Calculations on an As vacancy with added H near the interface of Al2O3 on In-terminated InAs(001) (2.0 Å into the InAs from interface 1, the upper cation-terminated (001) face of InAs against Al2O3) with hybrid DFT (HSE06) (remark: one site in one model; shallow levels aren't counted; includes a wider rearrangement of the stack; its depth differs with its charge) yield a charge state stable throughout the band gap of InAs of 2 e.